Simulation summary

Crystal	Symmetry	Functional	Remark	Total-energy difference E − E(ordered Pm) [meV atom⁻¹]
Ba2Pd2SeS3	#2	optB88-vdW	doubtful: it includes the strain energy of another functional's geometry	-2.800